Relaxed structures from a DFT study of Si on P's site at the P core of the Lomer edge dislocation in GaP (F-43m)

They can include metastable forms and reference structures, such as a clean host or a free molecule. Learned potentials proposed many of the starting structures, and made any amorphous part.

The defect in the dipole's cell (Ga280P279Si, net moment 1 μB), relaxed in r2SCAN:
560
Lattice="19.1433 -19.3605 -1.9294 19.1434 19.3605 1.9258 0 0 15.4207" pbc="T T T"
Ga 19.171 -17.299 -0.002
P 17.37 -15.862 -0.001
P 21.186 -15.917 -0.003
Ga 19.661 -11.768 -0.003
Ga 23.496 -11.809 -0.001
Ga 15.911 -11.672 -0.003
Ga 12.147 -11.508 -0.002
P 25.489 -10.465 0.001
P 21.596 -10.389 -0.004
P 10.208 -10.254 -0.001
P 14.078 -10.261 -0.003
P 17.82 -10.334 -0.003
Ga 8.288 -6.419 0.001
Ga 12.124 -6.418 -0.002
Ga 15.878 -6.305 -0.004
Ga 19.601 -6.222 -0.004
Ga 23.46 -6.208 -0.006
Ga 27.39 -6.13 -0.011
Ga 31.313 -6.13 -0.011
P 10.206 -5.17 0
P 6.46 -5.02 0.002
P 13.953 -5.019 -0.004
P 17.662 -4.839 -0.003
P 21.473 -4.826 -0.004
P 25.36 -4.771 -0.007
P 33.344 -4.772 -0.006
P 29.352 -4.65 0.012
Ga 8.986 -1.199 0.002
Ga 11.422 -1.2 -0.001
Ga 5.319 -0.786 0.001
Ga 15.096 -0.787 -0.002
Ga 1.468 -0.71 0
Ga 18.949 -0.711 -0.001
Ga 22.831 -0.669 -0.003
Ga 35.873 -0.669 -0.005
Ga 26.764 -0.572 -0.005
Ga 31.939 -0.572 -0.006
P 18.786 -18.644 1.925
Ga 21.398 -14.551 1.925
Ga 17.588 -14.503 1.925
P 23.408 -13.206 1.926
P 19.546 -13.135 1.924
P 15.836 -12.994 1.925
Ga 10.208 -8.965 1.927
Ga 14.073 -8.969 1.925
Ga 17.829 -8.994 1.924
Ga 21.607 -8.998 1.924
Ga 25.491 -9.027 1.924
P 8.271 -7.706 1.928
P 12.144 -7.705 1.926
P 15.947 -7.621 1.924
P 19.694 -7.59 1.924
P 23.535 -7.613 1.924
P 27.419 -7.567 1.923
Ga 10.202 -3.895 1.927
Ga 6.562 -3.712 1.93
Ga 13.849 -3.71 1.923
Ga 17.475 -3.482 1.925
Ga 21.294 -3.452 1.924
Ga 25.232 -3.376 1.921
Ga 33.473 -3.376 1.921
Ga 29.352 -3.238 1.929
P 8.454 -2.437 1.928
P 11.954 -2.439 1.927
P 4.911 -2.124 1.928
P 15.504 -2.125 1.926
P 19.289 -2.062 1.926
P 23.148 -2.031 1.925
P 35.555 -2.031 1.923
P 27.152 -1.924 1.923
P 31.552 -1.925 1.923
Ga 7.864 1.834 1.927
Ga 12.55 1.831 1.927
Ga 3.887 2.017 1.927
Ga 16.528 2.016 1.927
Ga 20.389 2.061 1.927
Ga 24.17 2.123 1.928
Ga 34.534 2.123 1.926
Ga 27.701 2.573 1.924
Ga 30.999 2.572 1.924
P 10.208 2.984 1.927
P 5.994 3.329 1.926
P 14.42 3.326 1.928
P 18.373 3.442 1.928
P 22.189 3.498 1.928
P 25.758 3.772 1.927
P 32.943 3.771 1.925
P 29.35 4.122 1.926
Ga 8.272 7.418 1.928
Ga 12.144 7.418 1.928
Ga 16.062 7.55 1.93
Ga 19.898 7.591 1.928
Ga 23.648 7.689 1.927
Ga 27.412 7.853 1.925
P 10.208 8.881 1.925
P 14.07 8.894 1.931
P 17.962 8.97 1.928
P 21.739 9.026 1.928
P 25.48 9.1 1.927
Ga 19.957 13.139 1.927
Ga 23.679 13.054 1.928
Ga 16.1 13.152 1.924
P 18.086 14.534 1.926
P 21.896 14.522 1.927
Ga 19.17 -17.3 3.853
P 17.369 -15.862 3.851
P 21.184 -15.918 3.852
Ga 19.661 -11.768 3.852
Ga 23.498 -11.807 3.852
Ga 15.911 -11.671 3.853
Ga 12.147 -11.508 3.854
P 25.494 -10.46 3.852
P 21.597 -10.388 3.852
P 10.208 -10.253 3.855
P 14.079 -10.26 3.853
P 17.821 -10.334 3.852
Ga 8.288 -6.419 3.856
Ga 12.124 -6.417 3.853
Ga 15.879 -6.305 3.851
Ga 19.602 -6.222 3.852
Ga 23.459 -6.21 3.852
Ga 27.384 -6.132 3.852
Ga 31.32 -6.133 3.853
P 10.206 -5.17 3.854
P 6.459 -5.021 3.857
P 13.954 -5.02 3.851
P 17.664 -4.839 3.852
P 21.475 -4.827 3.853
P 25.36 -4.771 3.852
P 33.344 -4.772 3.853
P 29.352 -4.661 3.853
Ga 8.986 -1.198 3.855
Ga 11.422 -1.198 3.853
Ga 5.317 -0.787 3.856
Ga 15.098 -0.788 3.853
Ga 1.464 -0.712 3.855
Ga 18.952 -0.713 3.854
Ga 22.837 -0.671 3.853
Ga 35.867 -0.67 3.852
Ga 26.783 -0.581 3.853
Ga 31.92 -0.582 3.852
P 7.425 0.511 3.854
P 12.989 0.507 3.855
P 3.517 0.67 3.854
P 16.899 0.669 3.854
P 20.774 0.716 3.854
P 24.656 0.791 3.854
P 34.047 0.79 3.851
P 28.23 1.294 3.853
P 30.471 1.293 3.852
Ga 10.208 4.454 3.855
Ga 6.156 4.715 3.854
Ga 14.258 4.712 3.855
Ga 18.16 4.808 3.856
Ga 21.971 4.857 3.855
Ga 25.66 5.092 3.854
Ga 33.042 5.091 3.852
Ga 29.351 5.366 3.853
P 8.25 5.967 3.854
P 12.166 5.967 3.855
P 16.151 6.152 3.857
P 20.013 6.224 3.855
P 23.722 6.367 3.855
P 27.419 6.574 3.854
P 31.284 6.573 3.852
Ga 10.208 10.326 3.853
Ga 14.069 10.333 3.854
Ga 17.952 10.361 3.855
Ga 21.729 10.365 3.855
Ga 25.485 10.39 3.855
P 16.025 11.746 3.854
P 23.611 11.739 3.855
P 12.141 11.794 3.852
P 19.864 11.769 3.855
Ga 18.266 15.908 3.853
Ga 22.083 15.878 3.854
P 20.269 17.299 3.853
P 18.79 -18.643 5.781
Ga 21.398 -14.551 5.779
Ga 17.587 -14.506 5.78
P 23.407 -13.206 5.778
P 19.545 -13.136 5.779
P 15.836 -12.995 5.78
Ga 10.208 -8.965 5.782
Ga 14.073 -8.969 5.78
Ga 17.829 -8.994 5.779
Ga 21.607 -8.998 5.78
Ga 25.491 -9.027 5.781
P 8.271 -7.706 5.783
P 12.144 -7.705 5.781
P 15.947 -7.621 5.779
P 19.694 -7.59 5.78
P 23.535 -7.613 5.781
P 27.419 -7.567 5.782
Ga 10.202 -3.895 5.782
Ga 6.562 -3.712 5.785
Ga 13.849 -3.71 5.778
Ga 17.475 -3.482 5.78
Ga 21.294 -3.452 5.781
Ga 25.232 -3.376 5.784
Ga 33.473 -3.376 5.784
Ga 29.353 -3.238 5.777
P 8.454 -2.437 5.782
P 11.954 -2.439 5.78
P 4.911 -2.124 5.783
P 15.504 -2.125 5.781
P 19.289 -2.062 5.781
P 23.148 -2.031 5.782
P 35.555 -2.031 5.78
P 27.152 -1.924 5.782
P 31.552 -1.925 5.782
Ga 7.863 1.833 5.782
Ga 12.55 1.83 5.782
Ga 3.887 2.017 5.782
Ga 16.528 2.015 5.782
Ga 20.389 2.06 5.781
Ga 24.17 2.123 5.779
Ga 34.534 2.123 5.777
Ga 27.701 2.572 5.782
Ga 30.999 2.572 5.781
P 10.208 2.982 5.782
P 5.994 3.328 5.781
P 14.42 3.325 5.783
P 18.374 3.441 5.782
P 22.19 3.498 5.781
P 25.758 3.772 5.78
P 32.943 3.77 5.779
P 29.35 4.121 5.779
Ga 8.272 7.416 5.782
Ga 12.144 7.416 5.782
Ga 16.06 7.552 5.783
Ga 19.897 7.591 5.783
Ga 23.647 7.689 5.782
Ga 27.412 7.853 5.782
P 10.208 8.88 5.782
P 14.065 8.9 5.782
P 17.961 8.97 5.783
P 21.738 9.026 5.783
P 25.48 9.1 5.782
Ga 19.957 13.138 5.783
Ga 23.678 13.054 5.784
Ga 16.101 13.15 5.782
P 18.085 14.534 5.782
P 21.895 14.522 5.782
Ga 19.172 -17.299 7.708
P 17.369 -15.863 7.708
P 21.186 -15.917 7.707
Ga 19.66 -11.769 7.707
Ga 23.497 -11.809 7.705
Ga 15.911 -11.672 7.708
Ga 12.147 -11.509 7.709
P 25.489 -10.465 7.704
P 21.596 -10.389 7.707
P 10.208 -10.254 7.709
P 14.078 -10.261 7.708
P 17.82 -10.334 7.707
Ga 8.288 -6.419 7.711
Ga 12.124 -6.417 7.708
Ga 15.878 -6.305 7.706
Ga 19.602 -6.221 7.708
Ga 23.46 -6.208 7.711
Ga 27.391 -6.13 7.716
Ga 31.313 -6.13 7.716
P 10.206 -5.17 7.709
P 6.46 -5.02 7.712
P 13.954 -5.019 7.707
P 17.663 -4.839 7.708
P 21.473 -4.826 7.709
P 25.36 -4.771 7.711
P 33.344 -4.772 7.711
P 29.352 -4.65 7.694
Ga 8.986 -1.199 7.71
Ga 11.423 -1.2 7.707
Ga 5.319 -0.786 7.71
Ga 15.097 -0.788 7.708
Ga 1.468 -0.711 7.71
Ga 18.949 -0.712 7.709
Ga 22.832 -0.67 7.71
Ga 35.872 -0.669 7.708
Ga 26.764 -0.572 7.711
Ga 31.939 -0.572 7.71
P 7.427 0.512 7.709
P 12.988 0.507 7.71
P 3.519 0.671 7.71
P 16.897 0.67 7.71
P 20.77 0.717 7.709
P 24.647 0.797 7.705
P 34.057 0.797 7.702
P 28.23 1.292 7.707
P 30.472 1.291 7.707
Ga 10.208 4.454 7.709
Ga 6.156 4.715 7.709
Ga 14.258 4.712 7.71
Ga 18.16 4.808 7.709
Ga 21.972 4.854 7.71
Ga 25.66 5.09 7.709
Ga 33.043 5.089 7.707
Ga 29.351 5.364 7.708
P 8.249 5.967 7.709
P 12.166 5.967 7.71
P 16.151 6.152 7.709
P 20.014 6.223 7.71
P 23.722 6.366 7.709
P 27.419 6.572 7.709
P 31.284 6.571 7.707
Ga 10.208 10.326 7.711
Ga 14.069 10.333 7.711
Ga 17.952 10.361 7.711
Ga 21.729 10.365 7.711
Ga 25.485 10.391 7.71
P 16.025 11.746 7.711
P 23.611 11.739 7.711
P 12.141 11.794 7.712
P 19.864 11.769 7.71
Ga 18.266 15.908 7.71
Ga 22.083 15.878 7.71
P 20.27 17.299 7.709
P 18.791 -18.642 9.636
Ga 17.588 -14.505 9.635
Ga 21.4 -14.55 9.635
P 23.409 -13.204 9.635
P 19.545 -13.136 9.635
P 15.836 -12.995 9.635
Ga 10.208 -8.966 9.637
Ga 14.072 -8.97 9.635
Ga 17.827 -8.995 9.634
Ga 21.606 -8.997 9.634
Ga 25.492 -9.028 9.628
Ga 29.351 -9.022 9.635
P 8.272 -7.707 9.638
P 12.144 -7.706 9.636
P 15.946 -7.621 9.634
P 19.692 -7.591 9.635
P 23.532 -7.614 9.636
P 27.404 -7.575 9.639
Ga 10.202 -3.896 9.637
Ga 6.563 -3.712 9.64
Ga 13.848 -3.71 9.633
Ga 17.472 -3.482 9.635
Ga 21.288 -3.45 9.637
Ga 25.228 -3.372 9.644
Ga 33.476 -3.373 9.643
Ga 29.353 -3.236 9.647
P 8.455 -2.437 9.637
P 11.953 -2.439 9.635
P 4.913 -2.123 9.638
P 15.501 -2.124 9.636
P 19.285 -2.061 9.636
P 23.142 -2.03 9.636
P 35.562 -2.03 9.635
P 27.14 -1.915 9.621
P 31.564 -1.915 9.62
Ga 7.864 1.834 9.637
Ga 12.549 1.831 9.637
Ga 3.888 2.018 9.637
Ga 16.527 2.016 9.637
Ga 20.388 2.061 9.637
Ga 24.171 2.12 9.638
Ga 34.533 2.12 9.636
Ga 27.702 2.569 9.636
Ga 30.999 2.568 9.636
P 10.208 2.984 9.637
P 5.995 3.329 9.637
P 14.419 3.326 9.638
P 18.372 3.443 9.638
P 22.19 3.497 9.637
P 25.759 3.77 9.636
P 32.943 3.769 9.634
P 29.35 4.119 9.636
Ga 8.272 7.418 9.636
Ga 12.144 7.418 9.636
Ga 16.062 7.55 9.636
Ga 19.898 7.59 9.638
Ga 23.648 7.688 9.637
Ga 27.412 7.852 9.636
P 10.208 8.881 9.639
P 14.07 8.894 9.634
P 17.963 8.969 9.638
P 21.739 9.025 9.638
P 25.48 9.099 9.637
Ga 19.957 13.139 9.638
Ga 23.679 13.054 9.639
Ga 16.1 13.152 9.641
P 18.086 14.534 9.638
P 21.896 14.522 9.638
Ga 19.172 -17.298 11.563
P 17.369 -15.863 11.563
P 21.186 -15.916 11.563
Ga 19.661 -11.768 11.562
Ga 23.5 -11.805 11.562
Ga 15.911 -11.672 11.563
Ga 12.147 -11.509 11.564
P 25.492 -10.459 11.563
P 21.597 -10.388 11.562
P 10.208 -10.254 11.565
P 14.078 -10.261 11.563
P 17.82 -10.334 11.562
Ga 8.289 -6.419 11.566
Ga 12.123 -6.418 11.563
Ga 15.874 -6.306 11.561
Ga 19.592 -6.221 11.562
Ga 23.445 -6.202 11.563
Ga 27.399 -6.108 11.563
Ga 31.304 -6.108 11.563
P 10.206 -5.17 11.565
P 6.463 -5.02 11.567
P 13.951 -5.019 11.562
P 17.656 -4.838 11.563
P 21.458 -4.826 11.563
P 25.336 -4.779 11.563
P 33.367 -4.779 11.563
Si 29.352 -4.664 11.562
Ga 8.985 -1.201 11.566
Ga 11.423 -1.201 11.563
Ga 5.319 -0.786 11.566
Ga 15.096 -0.787 11.564
Ga 1.468 -0.71 11.566
Ga 18.949 -0.711 11.564
Ga 22.832 -0.669 11.564
Ga 35.872 -0.668 11.562
Ga 26.778 -0.588 11.564
Ga 31.925 -0.588 11.563
P 7.428 0.512 11.565
P 12.987 0.508 11.566
P 3.52 0.672 11.565
P 16.896 0.671 11.565
P 20.769 0.717 11.564
P 24.653 0.791 11.564
P 34.051 0.791 11.562
P 28.229 1.289 11.563
P 30.472 1.288 11.563
Ga 10.208 4.457 11.565
Ga 6.157 4.717 11.564
Ga 14.257 4.714 11.566
Ga 18.158 4.809 11.565
Ga 21.972 4.855 11.565
Ga 25.66 5.09 11.564
Ga 33.042 5.089 11.562
Ga 29.351 5.364 11.563
P 8.25 5.97 11.565
P 12.166 5.97 11.566
P 16.149 6.155 11.566
P 20.014 6.224 11.566
P 23.722 6.366 11.565
P 27.419 6.572 11.564
P 31.284 6.571 11.562
Ga 14.068 10.332 11.558
Ga 17.953 10.362 11.565
Ga 21.731 10.365 11.565
Ga 25.486 10.39 11.565
P 16.027 11.746 11.567
P 23.612 11.738 11.566
P 12.156 11.784 11.568
P 19.867 11.769 11.566
Ga 18.272 15.911 11.566
Ga 22.087 15.879 11.565
P 20.274 17.301 11.564
P 18.79 -18.643 13.491
Ga 17.587 -14.505 13.49
Ga 21.4 -14.55 13.49
P 23.409 -13.204 13.49
P 19.545 -13.136 13.49
P 15.836 -12.995 13.491
Ga 10.208 -8.965 13.492
Ga 14.072 -8.97 13.49
Ga 17.827 -8.994 13.49
Ga 21.606 -8.997 13.49
Ga 25.492 -9.028 13.497
Ga 29.352 -9.022 13.491
P 8.271 -7.707 13.494
P 12.144 -7.706 13.491
P 15.946 -7.621 13.489
P 19.692 -7.591 13.49
P 23.532 -7.614 13.489
P 27.404 -7.575 13.487
Ga 10.202 -3.896 13.493
Ga 6.563 -3.712 13.496
Ga 13.848 -3.71 13.489
Ga 17.472 -3.482 13.49
Ga 21.288 -3.45 13.49
Ga 25.228 -3.372 13.482
Ga 33.477 -3.372 13.482
Ga 29.353 -3.236 13.479
P 8.455 -2.437 13.494
P 11.953 -2.439 13.493
P 4.913 -2.123 13.494
P 15.501 -2.124 13.492
P 19.285 -2.061 13.492
P 23.141 -2.03 13.491
P 35.562 -2.029 13.49
P 27.14 -1.915 13.505
P 31.565 -1.915 13.505
Ga 7.865 1.834 13.493
Ga 12.549 1.831 13.493
Ga 3.889 2.018 13.493
Ga 16.527 2.016 13.492
Ga 20.388 2.061 13.492
Ga 24.171 2.121 13.49
Ga 34.533 2.12 13.488
Ga 27.702 2.569 13.49
Ga 30.999 2.568 13.489
P 10.208 2.985 13.493
P 5.995 3.33 13.492
P 14.419 3.327 13.493
P 18.372 3.443 13.493
P 22.19 3.497 13.493
P 25.759 3.77 13.492
P 32.943 3.769 13.49
P 29.35 4.119 13.49
Ga 8.273 7.423 13.492
Ga 12.143 7.422 13.493
Ga 16.058 7.554 13.493
Ga 19.897 7.591 13.493
Ga 23.648 7.688 13.492
Ga 27.412 7.852 13.491
P 10.208 8.884 13.492
P 14.067 8.902 13.493
P 17.962 8.97 13.493
P 21.738 9.026 13.493
P 25.48 9.099 13.492
Ga 19.967 13.139 13.493
Ga 23.683 13.053 13.494
Ga 16.115 13.159 13.493
P 18.101 14.535 13.492
P 21.903 14.523 13.492
P 7.427 0.512 15.42
P 12.988 0.508 15.421
P 3.519 0.672 15.42
P 16.897 0.67 15.42
P 20.77 0.717 15.42
P 24.647 0.797 15.424
P 34.057 0.797 15.421
P 28.229 1.292 15.419
P 30.472 1.291 15.419
Ga 10.208 4.457 15.42
Ga 6.157 4.717 15.419
Ga 14.257 4.714 15.421
Ga 18.159 4.809 15.421
Ga 21.972 4.855 15.42
Ga 25.66 5.09 15.419
Ga 33.043 5.089 15.417
Ga 29.351 5.364 15.418
P 8.25 5.97 15.419
P 12.166 5.97 15.42
P 16.149 6.154 15.421
P 20.014 6.224 15.421
P 23.722 6.366 15.42
P 27.419 6.572 15.419
P 31.284 6.572 15.417
Ga 14.067 10.332 15.427
Ga 17.953 10.362 15.421
Ga 21.731 10.365 15.421
Ga 25.486 10.39 15.42
P 16.027 11.746 15.419
P 23.612 11.739 15.421
P 12.156 11.785 15.416
P 19.867 11.769 15.42
Ga 18.272 15.911 15.419
Ga 22.087 15.879 15.42
P 20.274 17.301 15.419
